crystal  symmetry  theory  density of states within about 0.2 eV of the Fermi level [states/eV per atom]
Ti$_3$Mo$_2$Al  P4/mmm, #123  rSCAN  0.958